## HfGaAl (space group P-6m2, No. 187)
SCAN results
N(E) within ~0.2 eV of EF: 0.387 states/eV per atom
mean magnitude of the group velocity on the Fermi surface: 6.766 10⁵ m/s

## α-tantalum, [110], [001] shear strain component = +2.25%
LAK results
N(E) within ~0.2 eV of EF: 1.278 states/eV per atom
mean magnitude of the group velocity on the Fermi surface: 5.771 10⁵ m/s
direction-averaged ωp: 8.066 eV
ρ0λ averaged over transport directions: 4.825 10⁻¹⁶ Ω m²
strain-induced change in total energy: 2.640 meV/atom
shear stress σs: 1.959 GPa
observed: unstrained Ta (Im-3m): plasma energy 6.2 eV

## VZn3Cu2 (space group P4/mmm)
r2SCAN meta-GGA results
N(E) within ~0.2 eV of EF: 0.421 states/eV per atom
direction-averaged ωp: 6.017 eV
intraband plasma frequency ωp (E ∥ ab): 6.516 eV
ωp ∥ c: 4.869 eV
ρ0λ averaged over transport directions: 9.290 10⁻¹⁶ Ω m²
basal-plane ρλ: 8.185 10⁻¹⁶ Ω m²

## NiAu2Zn3 (space group P4/mmm, No. 123)
DFT-LDA results
N(E) within ~0.2 eV of EF: 0.342 states/eV per atom

## Pd3Ge2 (space group P-3m1)
optB88-vdW results
N(E) within ~0.2 eV of EF: 0.599 states/eV per atom

## Pt2Mo-type VNi2 (space group Immm, No. 71), +0.8% (010) biaxial strain
OFR2 results
N(E) within ~0.2 eV of EF: 0.869 states/eV per atom
mean magnitude of the group velocity on the Fermi surface: 3.373 10⁵ m/s

## Zr2RuIn (space group P4/mmm)
PBEsol+SOC results
N(E) within ~0.2 eV of EF: 0.797 states/eV per atom

## Ca2AgMg (space group Amm2, No. 38)
PBEsol+SOC results
N(E) within ~0.2 eV of EF: 0.722 states/eV per atom

## Au2CrO2 (space group P-3m1, No. 164), +1% equibiaxial strain in (0001), other strain components zero
WC results
remark: doubtful
N(E) within ~0.2 eV of EF: 0.464 states/eV per atom

## AgCu2Al (space group P4/mmm, No. 123)
r2SCAN+rVV10 results
N(E) within ~0.2 eV of EF: 0.258 states/eV per atom
mean magnitude of the group velocity on the Fermi surface: 11.24 10⁵ m/s

## Ti5Ge (space group Cmmm, No. 65)
r2SCAN meta-GGA results
N(E) within ~0.2 eV of EF: 0.955 states/eV per atom
direction-averaged ωp: 2.498 eV
ρ0λ averaged over transport directions: 20.48 10⁻¹⁶ Ω m²

## AlRhPdZn (space group F-43m, No. 216)
r2SCAN meta-GGA results
N(E) within ~0.2 eV of EF: 0.412 states/eV per atom
mean magnitude of the group velocity on the Fermi surface: 5.643 10⁵ m/s